Computed values

Crystal & Space group & System & Functional & Remark & Result \\
\hline
gas-phase reaction NbEt5 → NbHEt4 + C2H4 & - & - & transition-state theory on CCSD(T)//ωB97M-V & not checked against measurements; the saddle lies below the separated products & log10 of the HPL rate constant k∞ in s⁻¹ at 200 °C 1.1; log10 of the HPL rate constant k∞ in s⁻¹ at 300 °C 3.1; log10 of the HPL rate constant k∞ in s⁻¹ at 400 °C 4.5 \\
fluorinated rutile SnO2(110), with 4.7 terminal F and 4.7 bridging F per nm², after adsorbing 4.7 HF per nm² & - & 1.29 nm² cell & r2SCAN+rVV10 & a rebuilt layer, which a real surface needn't reach; from a provisional projection; sensitive to the slab's thickness & arithmetic mean of the F-H ICOHP over added F atoms bonded to 1 H -8.51 eV; avg. F-H bond order from ICOBI, added F on 1 H 0.58 \\
cleavage of hydrogen from surface-bound SiH3F, with SiH2F and H both staying adsorbed, on NbSi2(10-12) terminated by silicon & - & - & rev-vdW-DF2 & not checked against measurements & reaction energy at infinite separation of the adsorbed species -0.34 eV \\
Pt(111) at a terrace loading of 3.7 O/nm² & - & etch step *PtO + *O → PtO2(g) (the Pt is an adatom, and takes O from the terrace), 1.07 nm² cell & r2SCAN+rVV10 & not checked against measurements; its electronic state is in doubt & E_rxn to the isolated products 2.36 eV \\
amorphous oxide with a metal composition of In:Ga:Zn = 1:3:2 & - & interstitial H (charge -1) & r2SCAN & not checked against measurements; a learned potential made the glass; without the cell's charged background, about 0.2 eV higher per unit of positive charge; with the core hole its sign may differ; some sites aren't minima in HSE06; some sites include a lasting rearrangement of the glass; most sites probably have a lower form & initial-state O 1s binding energy shift (averaged over O atoms within 4 Å of the defect, relative to the same atoms in the defect-free structure, mean of 20 sites) -0.10 eV; initial-state O 1s core-level shift (CLS) in binding energy, averaged over O within a 4 Å radius of the defect versus the same atoms in the pristine host, lowest among 20 defect sites -0.26 eV; initial-state O 1s binding energy shift (averaged over O atoms within 4 Å of the defect, relative to the same atoms in the defect-free structure, maximum of 20 sites) 0.03 eV \\
4H-silicon carbide & P63mc, No. 186 & gallium at the silicon position, 4H polytype, hexagonal (h) Si site, charge -1, no free-carrier scattering, 1e20 defects/cm³ & PBEsol (partly with r2SCAN force constants) + T-matrix and Boltzmann transport & the same calculation in r2SCAN missed its lab check on dopants that give free carriers; the defect's scattering is probably a little low; from a small supercell, whose images affect the defect strongly & mean phonon-defect scattering rate at 2 THz (force-constant perturbation only) 0.010 ns⁻¹; mean phonon-defect scattering rate at 3 THz (force-constant perturbation only) 0.056 ns⁻¹; mean phonon-defect scattering rate at 4 THz (force-constant perturbation only) 0.22 ns⁻¹; mean phonon-defect scattering rate at 6 THz (force-constant perturbation only) 2.8 ns⁻¹; mean phonon-defect scattering rate at 8 THz (force-constant perturbation only) 29 ns⁻¹; mean phonon-defect scattering rate at 12 THz (force-constant perturbation only) 27 ns⁻¹ \\
substitutional Sb at the Ru site 1.3 Å below the Al-terminated RuAl(100) surface & - & - & rev-vdW-DF2 & metastable, as the impurity lies over 1 eV lower away from the site & vertical offset of Sb above the highest atoms of the clean substrate -1.43 Å; off-site relaxation distance of antimony 0.18 Å; shortest Sb–Ru distance 2.73 Å; shortest Sb–Al distance 2.75 Å; q_Bader(Sb) -0.64 e; maximum relaxation distance of any host atom 0.36 Å \\
reaction BFBr(g) → BF(g) + Br(g) & - & - & PBE0-D3(BJ)//ωB97X-D3(BJ) & not checked against measurements & bond dissociation energy (BDE) at 0 K 2.40 eV \\
an interstitial O2 molecule in amorphous In-Ga-Zn oxide (In:Ga:Zn = 3:2:1) & - & at a site beside a void where it rests at charge 0 as a triplet O2 molecule, with O bonded to no metal, and O bonded to In at 2.39 Å, Fermi level at the conduction band minimum, against O2 gas & HSE06 (relaxed in HSE06) & a learned potential made the glass; not checked against measurements, and a related check on crystals missed; without dispersion; one site in one model & defect formation energy, q = 0 1.62 eV; defect formation energy, q = -1 0.67 eV; defect formation energy, q = -2 -0.01 eV \\
Hf–N bond breaking by HF2⁻(aq) in the Hf(OH)3-NHHf(OH)3 cluster model of an oxidized Hf nitride surface & - & 3 further explicit waters, etchant at 1 mol/L, a path on which the metal first binds the new group & PBE0-D3(BJ)/SMD//B3LYP-D4 & this method missed its lab check; includes the metal's uptake of water; the metal may hold too few waters; forms with a further bridge, which can be much lower, were left out & G(reactant complex) − G(separated reactants) at 25 °C -130.6 kJ mol⁻¹; free energy of the Hf–F bond-forming transition state TS1 relative to the isolated reactants at 25 °C -109.3 kJ mol⁻¹; intermediate free energy referenced to the free reactants (bond not yet broken, entering group other than water bonded to the metal, 25 °C) -169.9 kJ mol⁻¹; ΔG‡(TS2) with respect to the separated reactants for Hf–N bond scission at 25 °C -122.3 kJ mol⁻¹; relative Gibbs energy of the post-reaction complex (25 °C, separated reactants as zero) -234.0 kJ mol⁻¹ \\
Hf(O)H⁺ (rearranged) + H + 2e⁻ channel in the electron ionization of gas-phase Hf(O)H2 & - & - & ωB97M-V//ωB97X-D3(BJ) & not checked against measurements & thermochemical threshold at 0 K 10.38 eV \\
MFM capacitor at 0 V (ferroelectric: Pca21 Hf0.5Zr0.5O2 (111), both electrodes: Au (111)) & - & 6 cation planes thick, ordered alloy, fcc Au strained to fit the film, abrupt single-domain model, polarization counted from cubic fluorite & PBEsol on r2SCAN+rVV10 geometries & not checked against measurements; the electrode is strained by up to 7.2%; an electrode reconstructed & out-of-plane electric field Ez inside the film (negative if antiparallel to P) -2.2 MV/cm \\
F⁻-mediated splitting of B(OH)2-OB(OH)2 (B2O3 model cluster) at its B–O bond under aqueous conditions & - & 3 further explicit waters, etchant at 1 mol/L, associative path & ωB97M-V/SMD//B3LYP-D4 & this method missed its lab check & largest free energy barrier at 25 °C measured from the reactants or any preceding minimum 67.7 kJ mol⁻¹; base-10 logarithm of the per-bond Eyring rate in s⁻¹ at 25 °C and an etchant concentration of 1 mol L⁻¹ 0.9; log_10 of the second-order transition-state theory rate constant per bond in M⁻¹ s⁻¹ (25 °C, dilute limit) 0.9 \\
rutile TiO2 with 1 Sn for Ti in 8 formula units & - & (110) film clamped to the lattice of RuO2, space group Cm, the ideal rutile cell's axes a ≤ b, single domain at 0 K and fixed strain & PBEsol & the same calculation in r2SCAN+rVV10 missed its lab check; a very soft mode makes the permittivity uncertain normal to the film; functionals disagree on whether it's polar; the cell is polar, so this may be a frozen ferroelectric's response; undoped rutile TiO2 comes out much too soft & average total (electronic + ionic) dielectric constant 650; through-thickness static relative permittivity 354; static dielectric tensor component εaa 540; static dielectric constant along b 540; total (ionic + electronic) dielectric constant in the c direction 880 \\
O at an interstitial site in amorphous In-Ga-Zn oxide (In:Ga:Zn = 4:2:3 at. ratio) & - & at a site where it rests at charge 0 as a peroxide ion, with O bonded to In at 2.11 Å, In at 2.29 Å, and O bonded to In at 2.17 Å, In at 2.21 Å & HSE06 & a learned potential made the glass; not checked against measurements, and a related check on crystals missed; a single hole may be bound too weakly; one site in one model & effective electron–electron correlation energy U -0.52 eV \\
S_Ni at the Σ3 (112)[1-10] STGB in CsCl-type NiAl & - & substituting on the most compressed Ni site, one solute atom per 0.80 nm² & r2SCAN & not checked against measurements & segregation energy relative to a substitutional site in bulk NiAl (negative = favorable segregation) 0.21 eV \\
osmium-rich antiphase boundary in CsCl-type OsAl lying on (2 1 0) with a phase shift of 1/2[1 -1 1] & - & - & PBEsol + Landauer transport & the same calculation in r2SCAN missed its lab check on pure metals' clean boundaries & resistance-area product 1.79 fΩ m²; average reflection probability R 70.6 %; ballistic Landauer conductance per unit area 0.3956 ×10¹⁵ S/m² \\
Si(001)-(2×1) surface terminated with hydrogen except at the reaction site & - & band of the antisymmetric deformation of SiH3 bonded to Ge (2 modes per cell) at the reacting site after the step SiH3Cl(g) → SiH3* + Cl* (at the two atoms of one dimer (bare Ge and bare Ge)), 2.4 nm² cell & r2SCAN+rVV10 & the product may have lower forms & ω_harm (lowest mode of the band) 935 1/cm; max. harmonic freq. in the band 941 1/cm \\
O vacancy plus 2 H near the a-SiO2/a-InGaZnO4 heterointerface, model 2 & - & 0.5 Å into the amorphous InGaZnO4 from interface 2 & HISS & one site in one model; the glass itself may hold the carrier; the passivant doesn't stay bonded at the defect; a nearby site is lower; a lower state of another sort isn't counted; includes a wider rearrangement of the stack; an unsure charge correction; the same calculation in HSE06 missed its lab check & +4/+2 trap level above the valence band edge of amorphous InGaZnO4 3.04 eV \\
exchange reaction HfCl4(g) + SiH2Cl2(g) → HfHCl3(g) + SiHCl3(g) & - & - & ωB97M-V//ωB97X-D3(BJ) & - & Eckart transmission coefficient for the highest-energy transition state at 100 °C 1; Eckart transmission coefficient for the highest-energy transition state at 200 °C 1; Eckart transmission coefficient for the highest-energy transition state at 300 °C 1; Eckart transmission coefficient for the highest-energy transition state at 400 °C 1 \\
bare (100)-oriented TiN relative to amorphous Si3N4 with surface group densities of 4.3 nm⁻² for NH2 and 4.3 nm⁻² for NH & - & initial uptake of bis(ethylcyclopentadienyl)ruthenium after the inhibitor isopropanol (100 Pa; a layer with a one-molecule gap in each cell wherever it stays), precursor at 10 Pa & transition-state theory on r2SCAN+rVV10 (no better than guessing on published processes) & this method missed its lab check on sticking probabilities; first steps on ideal surfaces, not a film's selectivity; one patch of a glass that a learned potential made; the slab has a lower form; this approach missed its lab check on selectivity; uptake on Si3N4 is rough; uptake on TiN(100) is rough & log10 of the uptake rate ratio, TiN(100) versus Si3N4, 150 °C 3.0; log10 of the uptake rate ratio, TiN(100) versus Si3N4, 250 °C 2.5; log10 of the uptake rate ratio, TiN(100) versus Si3N4, 350 °C 2.2 \\
one excess H2O in molecular or dissociated (2 OH) form in a-InGaZnO4 generated by melt quenching at 270 K/ps & - & at a site beside a void where it rests at charge 0 as two hydroxyls, with O bonded to Ga at 1.99 Å, Zn at 2.02 Å, Zn at 2.03 Å, and O bonded to Ga at 2.03 Å, In at 2.26 Å, In at 2.46 Å & DD-PBE0 & a learned potential made the glass; not checked against measurements, and a related check on crystals missed; one site in one model & E_2OH − E_molecule -0.82 eV \\
fcc Ir(111) / 4 atomic planes of fcc Rh(111) / fcc Ir(111) junction & - & listed from the bottom up, strained by up to 0.8%, close-packed rows parallel, the two leads aligned & r2SCAN & this method missed its lab check; an idealized interface; it has moments that may be an artifact & work of adhesion between the Rh and the upper Ir 4.86 J/m^2 \\
otherwise bare GaN(10-10) slab with adsorbed ethanethiol & - & coverage 1.01 per nm², intact & RPBE-D3//r2SCAN+rVV10 & not checked against measurements; at best metastable, as a reacted form is lower in r2SCAN+rVV10 & adsorbate binding energy Eb (more negative = stronger binding) -1.18 eV \\
interstitial O in a stack of orthorhombic Hf0.5Zr0.5O2 between TiN(111) electrodes with 5.6 more O per nm² & - & 1.2 Å from the electrode's outer plane at interface 1, 6.3×10¹³ per cm² & HSE06 & one site in one model; the defect moves or rebonds away from this site; run without spin & number of electrons transferred from the defect to the electrode (Bader) -0.01; net atomic charge of O from Bader analysis -1.41 e \\
elementary step SiCl(ads) + H(ads) → HCl(ads) + Si(ads) on Cu(111) & - & - & r2SCAN+rVV10//rev-vdW-DF2 & not checked against measurements & reaction energy at infinite separation of the adsorbed species 1.64 eV \\
hydroxylated α-quartz SiO2(0001) (9.7 geminal silanols/nm²) & - & ordered monolayer of the silanetriol C8H20O3Si (O-H* + R-Si(OH)3 → O-Si(OH)2R* + H2O, R = octyl), 4.87 molecules per nm², 1 per cell & BEEF-vdW on rev-vdW-DF2 geometries & this kind of calculation missed its lab check; such changes were mostly too negative; the silanes aren't cross-linked & WF shift vs. uncoated substrate (flat-band vacuum-level step) -0.96 eV \\
gas-phase dissociative ionization e⁻ + VO(OMe) → V(OMe) + O⁺ + 2 e⁻ & - & - & r2SCAN-D4//ωB97X-D3(BJ) & not checked against measurements & thermochemical threshold at 0 K 20.12 eV \\
(31-41) TB in WC-type TaN & - & - & r2SCAN & not checked against measurements & interfacial energy of the grain boundary 3.189 J/m^2; ΔV/A 0.61 Å \\
gaseous HfCl4(NH3) & - & name: amminetetrachlorohafnium & ωB97M-V//ωB97X-D3(BJ) & - & Hf 5d weight in the excess-electron MO of the relaxed anion 63 %; Hf 6s weight in the excess-electron MO of the relaxed anion 14 %; Cl 3p weight in the excess-electron MO of the relaxed anion 9 %; contribution from outside the free atoms' occupied shells to the extra electron's orbital in the optimised anion 11 %; rms radius of the added electron's orbital at the anion equilibrium geometry 1.8 Å \\
gaseous Mo(PMe3) & - & name: (trimethylphosphine)molybdenum & B2GP-PLYP-D3(BJ)//ωB97X-D3(BJ) & not checked against measurements; spin-contaminated; an electronic state is unsure & vertical photodetachment energy of the anion 0.04 eV \\
β-gallium(III) oxide & - & gallium vacancy, on the Ga site with 4 O neighbours at a mean 1.84 Å, net spin 1 μB at charge -2 and 0 μB at charge -3, in a metastable form at charge -2 & HSE06 & one charge is never the lowest (negative U); such energies were too low in their lab check & vertical emission energy for radiative capture of an electron by the defect in charge state -2 0.93 eV; vertical photoionization energy for electron emission from charge state -3 3.29 eV \\